First-principles data

wurtzite BeO (P6₃mc, #186), B–B defect pair (B_Be–B_Be), q = 0 / DFT (r2SCAN) (remark: such values missed their lab check, which had only other elements) / Be 1s EB(defective) − EB(pristine) in the initial-state picture for an atom 2.2 Å from the defect centre 0.37 eV / Be 1s EB(defective) − EB(pristine) in the initial-state picture for an atom 2.3 Å from the defect centre 0.44 eV / initial-state Be 1s BE shift vs. pristine bulk (one atom at 2.7 Å from the defect center, lower-valued of 2 distinct environments there) -0.33 eV / initial-state ΔEB(Be 1s) w.r.t. perfect crystal (one atom at r = 2.7 Å from defect center, higher-valued of 2 site types at this r) -0.26 eV / Be 1s EB(defective) − EB(pristine) in the initial-state picture for an atom 2.8 Å from the defect centre 0.19 eV / Be 1s EB(defective) − EB(pristine) in the initial-state picture for an atom 2.9 Å from the defect centre 0.41 eV